## native copper oxide modeled as Cu2O(100) with 5.6 bridging OH nm⁻², reaction [C5H7O2]* + Ru(tmm)(CO)3 → [C5H7O2]Ru(tmm)(CO)2* + CO (Ru(tmm)(CO)3 = tricarbonyl(trimethylenemethane)ruthenium) at a full inhibitor layer of acetylacetone (enol) (bound by Hacac + OH* → C5H7O2* + H2O; 2.8 per nm²), less one molecule per cell,, slab cell with a surface area of 1.43 nm²
HSE06-D3(BJ)//r²SCAN+rVV10 results
remark: not checked against measurements; an unconfirmed saddle
ETS − E(separated reactants): 1.67 eV
barrier height measured from the adsorbed state: 2.38 eV

## dipolar dissociation (DD) channel e⁻ + WI2 → I⁻ + [WI]⁺ + e⁻ (gas phase)
r²SCAN-D4//ωB97X-D3(BJ) results
remark: not checked against measurements
reaction threshold energy from thermochemistry at 0 K: 7.84 eV

## dissociative electron capture by Co(PF3)3 in the gas phase giving Co(PF3)2 + PF3⁻
PBE0-D3(BJ)//ωB97X-D3(BJ) results
remark: not checked against measurements; the double hybrid and the other functionals disagree
reaction threshold energy from thermochemistry at 0 K: 1.82 eV

## a-SiO2 (normal density, bond-switching model), reaction Si-O + HF → Si-F + H-O of one molecule with one Si-O bond, one bond selected for low ETS, r = 1.64 Å, CN(attacked Si) = 4 O, CN(leaving O) = 2 Si, θ(Si–O–Si) = 129°
PBE0-D3(BJ) on r²SCAN+rVV10 geometries results
remark: the same calculation in r2SCAN+rVV10 missed its lab check on reaction energies; the glass is a bond-switching model
E(product) − E(empty glass) − E(free molecule): -0.23 eV

## MeSH adsorbed on bare Ru(0001), coverage 0.99 per nm², reacted: split into CH3S (on Ru) and H (on Ru), 1 S-H bond opened
RPBE results
remark: the same calculation in r2SCAN+rVV10 missed its lab check; other products may be lower
reactive chemisorption energy, gas-phase reference (negative = exothermic): -2.14 eV

## Ca-doped polar orthorhombic ZrO2 (Pca2₁) with Ca on 3.12% of cation sites and charge-compensating vacancies on 1.56% of O sites, (111)-oriented film, ε = 0% (biaxial), one Zr31CaO63 special quasirandom structure, monodomain, x1 along the long cell axis, x3 along P referenced to fluorite
r²SCAN results
remark: not checked against measurements
piezoelectric modulus d33,f of a laterally clamped film along the surface normal: -2.57 pm/V

## OSG network (SiCOH) of composition Si32C16O48H32 whose bridging units are 25% CH2, reaction Si-O + HBr → Si-Br + H-O of one molecule with one Si-O bond, attack at the Si of one SiO4 unit, 1.6 Å bond taken as typical, leaving O shared by 2 Si with a bridging angle of 158°
r²SCAN on r²SCAN+rVV10 geometries results
remark: the same calculation in r2SCAN+rVV10 missed its lab check on reaction energies; the glass is a bond-switching model; the attacked bond doesn't fully break
E(product) − E(empty glass) − E(free molecule): 1.49 eV

## Ti at the [1-10] Σ19 (116) symmetric tilt grain boundary in bcc Mo, most compressed Mo substitutional site, solute coverage 1/0.61 nm⁻²
r²SCAN results
remark: this method missed its lab check
E_seg vs. substitutional solute in bulk Mo (E_seg < 0: segregation favored): 0.31 eV

## LaGaBi2 in P6/mmm, r2SCAN structure
r²SCAN+SOC results
remark: without dispersion, so weakly bound layers or chains may lie too far apart
ρ₀λ product along a (constant mean free path approximation): 77.8 ×10⁻¹⁶ Ω m²
ρλ along the c axis at constant λ: 27.1 ×10⁻¹⁶ Ω m²
ρ×λ figure of merit (constant mean free path, from the isotropic average of the conductivity tensor): 47.9 ×10⁻¹⁶ Ω m²

## a-InGaZnO4 at a low density of 5.24 g/cm³, Ga atom (bonded to 4 O; 3.92 Å from the defect) at an O vacancy (charge 0; the missing O was bonded to 1 In, 1 Ga and 1 Zn; nearest metals Zn at 1.6 Å, Ga at 1.8 Å, In at 2.5 Å, Zn at 2.6 Å and In at 3.1 Å)
r²SCAN results
remark: not checked against measurements; a learned potential made the glass; with the core hole its sign may differ
initial-state chemical shift of the Ga 1s binding energy from its mean in the defect-free film: -0.35 eV
initial-state Ga 1s core-level binding energy shift relative to the same atom in the defect-free structure: -0.43 eV

## pristine (0001) facet of β-phase Si3N4, C atom (bonded to 3 H and In; one of 2 alike) of intact adsorbed InMe3, coverage = 0.67/nm2
PBEsol ΔSCF on r²SCAN+rVV10 geometries results
remark: its lab check passed, but had no case like this; the surface is metastable, as it has a lower form; partly dissociated, with a bond stretched by over 18%; at best metastable, as a reacted form is lower
EB(C 1s) (adsorbate-free surface E_vac = 0, calibrated to one experimental line): 289.51 eV

## gas-phase reaction Cu(iPr-amd) → Cu + iPr-amd, iPr-amd: N,N'-diisopropylacetamidinate
a collision-limit estimate on PBE0-D3(BJ) with Lindemann falloff results
remark: not checked against measurements
common logarithm of an upper bound to k in s⁻¹ at 300 °C, N2 bath gas at 100 Pa: -5.7

## gas-phase reaction Zn(acac)2(PMe3) → Zn(acac)2 + PMe3, acac: acetylacetonato
ωB97M-V//PBE0-D3(BJ) results
remark: not checked against measurements
bond dissociation enthalpy at 298 K: 39.7 kJ mol⁻¹
ΔG_rxn at 298 K and 1 bar: 0.0 kJ mol⁻¹
ΔG_rxn at 500 K and 1 bar: -30 kJ mol⁻¹
ΔG_rxn at 700 K and 1 bar: -60 kJ mol⁻¹

## polar orthorhombic (Pca21) ZrO2 with Gd on 6.25% of the cation sites and compensating vacancies on 1.56% of the O sites, (001) film at 0% biaxial strain, one quasi-random Zr30Gd2O63 cell
HSE06 on r²SCAN+rVV10 geometries results
remark: not checked against measurements; 4f levels left out
calculated electronic band gap (counting any defect levels): 5.0 eV

## In-terminated InAs(001)/HfO2 heterostructure, In atom (bonded to 4 As at 2.64 to 2.66 Å; 6.6 Å into the InAs from the interface) in a stack
HSE results
remark: one small model of the interface
IAO partial charge on In in the ground state: 0.26 e

## the aqueous cleavage of the Si-F bond of Si(OSiH3)2(OH)-F (a cluster model of fluorinated SiO2) by water (helped by HF), 3 further explicit waters, etchant at 1 mol/L, associative path
ωB97M-V/SMD//B3LYP-D4 results
remark: this method missed its lab check
ΔE_elec of the reactant complex vs. separated reactants: -34.6 kJ mol⁻¹
electronic energy of TS1 (Si–O bond formation) relative to the isolated reactants: -20.4 kJ mol⁻¹
electronic energy change from the separated reactants to the first intermediate (adduct): -33.8 kJ mol⁻¹
relative electronic energy of TS2 (H transfer, separated reactants as zero): -9.8 kJ mol⁻¹
Eel(INT2, adduct) − Eel(separated reactants): -15.8 kJ mol⁻¹
Eel(TS3, Si–F breaking and H transfer) − Eel(separated reactants): 0.2 kJ mol⁻¹

## amorphous indium gallium zinc oxide with an atomic ratio of In:Ga:Zn = 2:1:3, O atom (bonded to 2 In and 2 Zn at 1.94 to 2.28 Å), quenched, defect-free, sample ID 1
r²SCAN with semicore states results
remark: such values missed their lab check; a learned potential made the glass
nuclear quadrupole coupling constant C_Q of ¹⁷O: 1.55 MHz

## undercoordinated N atom with a dangling bond and back bonds to two Ga and one Al near the interface between Al2O3 and (0001) Al0.25Ga0.75N, Al2O3/Al0.25Ga0.75N interface 2, nitrogen-polar (000-1) orientation of the Al0.25Ga0.75N, 1.3 Å into the Al0.25Ga0.75N
HSE results
remark: one site in one model; this method failed its lab check on Si and SiC
0/-1 CTL relative to the Al0.25Ga0.75N VBM: 1.56 eV
thermodynamic transition level (0/-1), energy below the conduction band edge of Al0.25Ga0.75N: 2.15 eV
(0/-1) charge transition level above the VBM of amorphous Al2O3: 2.59 eV
conduction band minimum of amorphous Al2O3 minus the (0/-1) charge transition level: 2.85 eV

## amorphous In-Ga-Zn oxide (In:Ga:Zn = 1:1:2), Ga atom (bonded to 5 O; 3.97 Å from the defect) at an O vacancy (charge +2; the missing O was bonded to 1 In, 1 Ga and 2 Zn; nearest metals Zn at 1.7 Å, In at 2.3 Å, Ga at 2.5 Å, Zn at 3.1 Å and Zn at 3.3 Å)
r²SCAN results
remark: such values missed their lab check; a learned potential made the glass; includes a lasting rearrangement of the glass
nuclear quadrupole coupling constant C_Q of ⁷¹Ga: -11.0 MHz
asymmetry parameter η of the electric field gradient tensor: 0.36

## fluorinated m-HfO2(-111), F areal density 18.3 × 10¹⁴ cm⁻², etch step *HfF5 + *O + HF(g) + HF(g) → *HfF5-F + *O-H + HF(g) (HF splitting its H-F bond over HfF5 and O, with a second HF as the proton's relay), A = 1.31 nm² per surface cell
rev-vdW-DF2//r²SCAN+rVV10 results
remark: not checked against measurements; the surface is metastable, as it has a lower form
total co-adsorption energy of the two molecules in the initial state, negative for binding: -1.22 eV

## a-GaZnO (Ga:Zn = 1:5), Zn atom (bonded to 4 O; 3.36 Å from the defect) at interstitial H (charge -1; as H on metal; nearest metals Zn at 1.6 Å, Zn at 1.8 Å, Zn at 1.9 Å, Zn at 3.3 Å and Zn at 3.4 Å)
LAK on r²SCAN geometries results
remark: such values missed their lab check; a learned potential made the glass; usually not the lowest form at this charge
⁶⁷Zn quadrupolar coupling constant C_Q: -7.6 MHz

## the gas-phase dissociative ionization e⁻ + BiS → Bi⁺ + S + 2 e⁻
CCSD(T)//ωB97X-D3(BJ) results
remark: not checked against measurements; an atom's spin-orbit lowering may be too small
reaction threshold energy from thermochemistry at 0 K: 10.47 eV

## antipolar orthorhombic (Pbca) ZrO2 with Ta on 12.5% of the cation sites and compensating vacancies on 3.12% of the cation sites, stress-free, one quasi-random Zr27Ta4O64 cell
r²SCAN+rVV10 results
remark: not checked against measurements
calculated electronic band gap (counting any defect levels): 3.9 eV

## 2×1-reconstructed Si(100) with both atoms of each dimer terminated by one H apiece, reaction Si-H* + Hf(NEtMe)4 → Si-NEtMe* + HfH(NEtMe)3 (Hf(NEtMe)4 = tetrakis(ethylmethylamido)hafnium), slab cell with a surface area of 1.18 nm²
r²SCAN+rVV10 results
remark: not checked against measurements
final-state energy with products adsorbed, relative to reactants at infinite separation: -0.44 eV
net reaction energy with reactants and products at infinite separation: 0.40 eV
desorption energy of the gaseous by-product: 0.84 eV